formula	symmetry	case	theory	remark	result
the first transition state in the aqueous cleavage of the Ge-O bond of GeH(GeH3)2-OH (a cluster model of germanium) by OH⁻	-	3 further explicit waters, etchant at 1 mol/L, associative path; at this point: Ge-O forms and H transfer	ωB97M-V/SMD//B3LYP-D4	-	Ge(central)–O(leaving) Wiberg index 0.66; q_IAO(central Ge) 0.57 e; net atomic charge of the leaving O from IAO population analysis -0.92 e; WBI of the forming Ge–O bond 0.10
a Ga dangling bond (backed by three N) near the interface of SiO2 on the polar faces of Al0.25Ga0.75N	-	0.6 Å into the Al0.25Ga0.75N from interface 1, the metal face, (0001), of Al0.25Ga0.75N against SiO2, total charge 0, reaction: among the atoms of Ga• + H2S, a step that breaks Ga-O and S-H and forms Al-S, Ga-O and O-H	DFT-r2SCAN	one path at one site in one model; not checked against measurements	IS energy referenced to the separated reactants, neutral dangling bond and gas-phase H₂S -0.35 eV; energy of the final state with respect to the neutral dangling bond plus free H₂S -0.50 eV
amorphous In-Ga oxide (In:Ga = 1:5)	-	O atom (bonded to 1 In and 2 Ga; 3.12 Å from the defect) (the higher in coupling of 2 such) at interstitial H (charge -1; as a hydroxyl; nearest metals Ga at 2.4 Å, In at 2.6 Å, Ga at 2.7 Å, Ga at 2.9 Å and Ga at 2.9 Å)	LAK on r2SCAN geometries	such values missed their lab check; a learned potential made the glass; metals trap two of the electrons, and in HSE06 such forms are almost never as stable as charge +1	¹⁷O quadrupole coupling constant (C_Q) 5.42 MHz
GaN(0001) with 0.75 ML Cl (three per four top-layer Ga atoms)	-	one impact of a neutral 35 eV Ar atom, at normal incidence, aiming point 0.1 Å from the highest-lying atom (Cl), impact line 0.13 Å from Cl 2.1 Å higher than the top and 0.40 Å from Ga at the top, slab temperature 0 K, depths taken below the host's highest atom, negative above it	r2SCAN molecular dynamics	one trajectory, not a mean	projectile KE after 1 fs 35.02 eV; projectile KE after 6 fs 34.95 eV; projectile KE after 11 fs 33.88 eV; projectile KE after 16.3 fs 26.82 eV; projectile KE after 21.5 fs 9.59 eV; projectile KE after 26.1 fs 1.12 eV
fully strained Al₀.₂₅Ga₀.₇₅As on (001) GaAs	-	As atom (bonded to 1 Al at 2.42 Å and 3 Ga at 2.45 to 2.49 Å; 4.1 Å from the defect's centre; 4.9 Å into the Al0.25Ga0.75As from the interface) at Ga on As's site (charge -2; 5.0 Å into the Al0.25Ga0.75As from the interface) in a stack	DFT-HSE06	one small model of the interface; the alloy is an ordered stand-in	ground-state intrinsic atomic orbital (IAO) charge on the arsenic atom -0.15 e
short-circuited TiN(111)/Al₀.₆₇Sc₀.₃₃N(0001)/TiN(111) capacitor with a wurtzite film and Ti-terminated electrodes	-	8 cation planes thick, ordered alloy with zigzag chains of the rarer cation, rock-salt TiN strained to fit the film, single domain, with Y in place of all the outermost cations at its top interface	RPBE on r2SCAN+rVV10 geometries	not checked against measurements; the electrode is strained by up to 5.6%; an interface reacted; carriers spilled into the film in r2SCAN+rVV10, so barriers and fields reflect a pinned band edge, not the interface	ΦBn(P↑) − ΦBn(P↓), averaged over both interfaces 0.26 eV
hydroxylated wurtzite ZnO(10-10), with 3.0 terminal OH, 3.0 bridging OH and 3.0 H2O per nm²	-	reaction O-H* + ZrCp(NMe2)3 → O-Zr(C5H5)(NMe2)2* + HNMe2 (first ligand exchange), 1.34 nm² cell	r2SCAN+rVV10	-	length of the newly formed Zr-O bond in the product 2.14 Å
one adsorbed Na atom on an Fe(100) substrate	-	-	RPBE	-	minimum adatom–Fe distance at the TS of the lowest-barrier hop 2.98 Å; saddle-point height over the outermost atom of the clean surface, lowest-energy hopping path 2.66 Å; Bader charge at the saddle point of the lowest-barrier hop 0.69 e; abs(ms) of the adatom from Hirshfeld partitioning, saddle point of the lowest-barrier hop 0.08 μ_B
an adlayer of Al(CH3) on Ir(100)	-	1.19 nm² cell	rev-vdW-DF2	not checked against measurements; lies above a mixture of thinner and denser layers in rev-vdW-DF2	E_f per adsorbate at 3.4 nm⁻² (average, referenced to Al(s), CH₄(g) and H₂(g)) -2.32 eV; E_f per adsorbate at 5.0 nm⁻² (average, referenced to Al(s), CH₄(g) and H₂(g)) -2.35 eV
adsorbate-free rutile-type SnO₂(110)	-	ordered monolayer of the sulfonic acid C12H26O3S (R-SO3H → RSO3* + H*, R = dodecyl, H* on a surface anion), packing density 3.11 molecules/nm², 2 per supercell	BEEF-vdW on rev-vdW-DF2 geometries	not checked against measurements; sensitive to the slab's thickness	monolayer formation energy per molecule from the uncoated substrate and the vapor (negative values favorable) -3.06 eV
osmium	P6₃/mmc	freestanding 1.08 nm thick membrane with (0001) surface orientation, made, 5 atomic planes, ordered array of 7.7 O adatoms per nm² on the upper surface	PBEsol on rescaled r2SCAN geometries	this method missed its lab check on elements' work functions	mean work function φ (upper and lower surfaces) 5.52 eV
a-GeO₂	-	reaction Ge-O + HBr → Ge-Br + H-O of one molecule with one Ge-O bond, local geometry of one site selected for a low transition state: Ge–O 1.75 Å, Ge–O–Ge 127°, 4 O nearest neighbours at the attacked Ge, 2 Ge at the leaving O	rev-vdW-DF2 on r2SCAN+rVV10 geometries	not checked against measurements; a learned potential made the glass	energy of the pre-reaction complex relative to the gas-phase molecule and the bare glass -0.47 eV
Pd₂Al₃	P3̄m1	free-standing [0001] NW (diameter 0.44 nm), wire stoichiometry Al₃Pd₂, 5 atoms in the 1D unit cell, temperature 300 K, axial current flow	PBEsol on rescaled r2SCAN geometries	not checked against measurements	ballistic conductance for a Fermi level shift of -0.2 eV 1.78 G₀; ballistic conductance for a Fermi level shift of -0.1 eV 1.08 G₀; ballistic conductance for a Fermi level shift of +0.1 eV 1.91 G₀; ballistic conductance for a Fermi level shift of +0.2 eV 1.85 G₀
SiF₂N(CH₃)₂ adsorbed on the Si-terminated HfSi(210) surface (b < c < a)	-	-	rev-vdW-DF2	-	sum of net atomic Bader charges over the adsorbate -0.71 e; work function change upon adsorption at one adsorbate per 1.07 nm² -0.12 eV; wavenumber of the stiffest harmonic adsorbate mode 3023 1/cm
a single H adatom on Rh(100)	-	-	r2SCAN+rVV10	the program warned about an electronic state	shortest adatom–Rh bond length at the global-minimum site 1.75 Å; elevation above the unadsorbed surface's outermost atom at the energetically lowest site 1.16 Å; atoms-in-molecules (AIM) charge at the lowest-energy site -0.18 e; unsigned Hirshfeld spin moment of the adatom in its ground-state adsorption site 0.00 μ_B
amorphous In-Zn mixed oxide with a molar In-to-Zn ratio of 1:5	-	O atom (bonded to 1 In and 3 Zn at 2.00 to 2.24 Å), quenched, defect-free, sample ID 5	r2SCAN with semicore states	such values missed their lab check; a learned potential made the glass	¹⁷O quadrupole coupling constant (C_Q) -3.88 MHz